{"formula": "Na3H2F", "sg": "I4/mmm, No. 139", "xc": "GW (G0W0@r2SCAN)", "calculated Eg^dir [eV]": 8.079}